DFT results

[ωB97M-V//ωB97X-D3(BJ)] reactant complex of the gas-phase abstraction CuCl + H → Cu + HCl, doublet (remark: not checked against measurements): H(298 K) − ΣH(free reactants, 298 K) = -123.3 kJ mol⁻¹
[PBE0-D3(BJ)//ωB97X-D3(BJ)] encounter complex of W(CO)5 and NH3 en route to the oxidative-addition product WH(NH2)(CO)5 in the gas phase, singlet (remark: not checked against measurements): H(298 K) − ΣH(free reactants, 298 K) = -136.9 kJ mol⁻¹